Calculated properties

formula  space group  case  method  IP [eV]
Ba2Cu(OH)6  P21/c  (001) surface, ending in O over 2 H, Cu, half a plane of H and O, from the bulk band edges  HSE06  6.08
Ba2Ag(PO4)2  C2/m  (20-1) surface, ending in Ba over O, from the bulk band edges  HSE06  5.39